SevenNet-0 (machine-learned potential) run on AuFeOTe [Cmme] finished: highest Γ-point phonon frequency of the simulation cell = 397.6 cm-1
PET-OMAD-S+D3(BJ) (machine-learned potential) run on ordered InSe₀.₇₅S₀.₂₅ [P6̄m2] finished: highest Γ-point phonon frequency of the simulation cell = 276.6 cm-1, energy relative to the P3m1 ordering = 0.014 meV atom⁻¹
MACE-MPA-0 (machine-learned potential) run on ordered In₀.₅Ga₀.₅Se₀.₅Te₀.₅ [Amm2] finished: highest Γ-point phonon frequency of the simulation cell = 241.8 cm-1, energy relative to the Fmmm ordering = -0.784 meV atom⁻¹
PBE run on rhombohedral Bi [R3̄m] finished: highest Γ-point phonon frequency of the simulation cell = 102.6 cm-1
PBEsol run on Ag2GaAlS4 [Ama2] finished: highest Γ-point phonon frequency of the simulation cell = 443.5 cm-1, energy relative to the I4̄ ordering = 87.41 meV atom⁻¹
SevenNet-0 (machine-learned potential) run on AgLiO [Cmme] finished: highest Γ-point phonon frequency of the simulation cell = 673.2 cm-1
PBEsol run on AsO₇VZn₂ [C2/m], 100% unlike-species pairs, C2/m ordering finished: highest Γ-point phonon frequency of the simulation cell = 909.8 cm-1, energy relative to the Cm ordering = -3.462 meV atom⁻¹
SevenNet-0 (machine-learned potential) run on InLi3O2 [Cmme] (remark: doubtful: it relaxed to a cell whose proportions differ from the given one's by over 8%) finished: highest Γ-point phonon frequency of the simulation cell = 689.8 cm-1
PBE run on MnS [R3̄m] finished: highest Γ-point phonon frequency of the simulation cell = 282.9 cm-1
MACE-MPA-0+D3(BJ) (machine-learned potential) run on CsF₆HgMnRb [P4/nmm] (remark: doubtful: it relaxed to a cell whose proportions differ from the given one's by over 8%) finished: highest Γ-point phonon frequency of the simulation cell = 574.9 cm-1, energy relative to the F4̄3m ordering = 104.2 meV atom⁻¹
CHGNet 0.3.0 (machine-learned potential) run on OSn [Fm3̄m] finished: highest Γ-point phonon frequency of the simulation cell = 293.1 cm-1
PET-OMat-S (machine-learned potential) run on In [R-3m] finished: highest Γ-point phonon frequency of the simulation cell = 130.9 cm-1
MACE-MPA-0 (machine-learned potential) run on La2GaAlO6 [P4/mcc] finished: highest Γ-point phonon frequency of the simulation cell = 703.9 cm-1, energy relative to the I4/m ordering = 4.434 meV atom⁻¹
PET-OMat-S (machine-learned potential) run on NiO, 2D form finished: highest Γ-point phonon frequency of the simulation cell = 584.8 cm-1
MACE-MPA-0 (machine-learned potential) run on NbO₄Y [P4/nbm] finished: highest Γ-point phonon frequency of the simulation cell = 861.3 cm-1
SevenNet-0+D3(BJ) (machine-learned potential) run on AlNbO₆Pb₂ [Amm2], 67% unlike-species pairs, Amm2 ordering finished: highest Γ-point phonon frequency of the simulation cell = 848.8 cm-1, energy relative to the Pmm2 ordering = 19.55 meV atom⁻¹